Computed values

bimolecular gas-phase exchange CuCl + Al(CH3)3 → Cu(CH3) + Al(CH3)2Cl by PBE0-D3(BJ)//ωB97X-D3(BJ) (remark: not checked against measurements) -> enthalpy change of the reaction at 298 K -31.8 kJ/mol
Co(TMEDA)Cl2 + AlH3 → CoH(TMEDA)Cl + AlH2Cl (ligand exchange, gas phase), tmeda: tetramethylethylenediamine by PW6B95-D3(BJ)//ωB97X-D3(BJ) (remark: not checked against measurements) -> enthalpy change of the reaction at 298 K 21.4 kJ/mol
gas-phase reaction Hf(nPr)4 → HfH(nPr)3 + propene by PBE0-D3(BJ) (remark: not checked against measurements) -> reaction enthalpy ΔH_r at T = 298 K 128.6 kJ/mol, reaction entropy at 298 K and 1 bar 177 J/(mol K)
gas-phase reaction Al(CH3)BrCl → AlCl + CH3Br by CCSD(T)//PBE0-D3(BJ) (remark: not checked against measurements) -> reaction enthalpy Δ_rH at T = 298 K 280.6 kJ/mol
the gas-phase reaction Ru(CH2CHCHCH2)(PhEt) → Ru(CH2CHCHCH2) + PhEt, PhEt: ethylbenzene by RPBE//PBE0-D3(BJ) (remark: not checked against measurements) -> reaction enthalpy Δ_rH at T = 298 K 228.7 kJ/mol
gas-phase reaction In(acac)3 + HF → InF(acac)2 + Hacac, acac: acetylacetonato by ωB97M(2)//PBE0-D3(BJ) (remark: not checked against measurements) -> reaction enthalpy ΔH_r at T = 298 K 42.1 kJ/mol
gas-phase reaction Al(CH3CH(CH2)CH3)I2 → Al(CH3CH(CH2)CH3)I + I by ωB97M(2)//PBE0-D3(BJ) (remark: not checked against measurements) -> reaction enthalpy Δ_rH at T = 298 K 345.0 kJ/mol
the gas-phase reaction Zr(iBu)4 → ZrH(iBu)3 + Me2C=CH2 by ωB97M(2)//PBE0-D3(BJ) (remark: not checked against measurements) -> reaction enthalpy ΔH_r at T = 298 K 100.8 kJ/mol